Simulation summary

Crystal & Case & Method & Remark & Result \\
\hline
the gas-phase dissociative electron attachment e⁻ + SiMe2(OH) → SiMe(OH) + CH3⁻ & - & PBE0-D3(BJ)//ωB97X-D3(BJ) & not checked against measurements & thermochemical threshold E$_{th}$(0 K) 2.44 eV \\
gas-phase dissociative electron attachment e⁻ + GaMe2(SiMe3) → GaMe2⁻ + SiMe3 & - & r²SCAN-D4//ωB97X-D3(BJ) & not checked against measurements & thermochemical threshold E$_{th}$(0 K) 1.86 eV \\
InGaZnO$_4$ in the amorphous state & O atom (bonded to 1 In and 3 Ga; 2.81 Å from the defect) at an O vacancy (charge 0; the missing O was bonded to 1 In, 1 Ga and 1 Zn; nearest metals Ga at 1.8 Å, In at 2.1 Å, Zn at 2.4 Å, Ga at 2.8 Å and Ga at 3.2 Å) & DFT-r2SCAN & not checked against measurements; a learned potential made the glass; it may ionize in a larger cell; with the core hole its sign may differ & O 1s XPS binding energy shift (initial-state approximation) referenced to the mean of all O sites in the defect-free film 0.21 eV; initial-state chemical shift of the O 1s XPS binding energy from the same atom's defect-free value 0.01 eV \\
aqueous [Al(C3H3O4)(H2O)4]²⁺ & octahedral, singlet, ligand bound by 2 carboxyl O, protonated at carboxyl O; ligand, in any protonation state: malonate & ωB97M-V/SMD//B3LYP-D4 with no outer waters & - & minimum WBI of the Al–O bonds to the ligand's carboxyl donor atoms 0.37; max WBI(Al–O_carboxyl) 0.46; Wiberg bond index (WBI) of the Al–water bond 0.36 \\